Calculated properties

1. Ta6VFe [Pmmm, orthorhombic]: DFT (PBEsol) volume 16.1 Å³ per atom
2. Ni2CuIn5 [Imm2, orthorhombic]: SevenNet-l3i5 (machine-learned potential) volume 20.5 Å³ per atom
3. Nb2MoAl12 [Cm, monoclinic]: PET-OMat-S (machine-learned potential) volume 16.8 Å³ per atom
4. Fe2Pt [P-3m1, trigonal], external pressure of 20 GPa: DFT (PBEsol) volume 11.9 Å³ per atom